Compound & Functional & Remark & Specific resistance (resistance × area) [fΩ m²] & R̄ (incident from (441) grain) [%] & R̄ (incident from (225) grain) [%] & Specific Landauer conductance (per unit area) [×10¹⁵ S/m²] \\
\hline
bcc-W ATGB Σ3 (441)/(225) (tilt axis [1-10]) & PBEsol + Landauer transport & the same calculation in r2SCAN missed its lab check & 1.43 & 55.9 & 57.4 & 0.3956 \\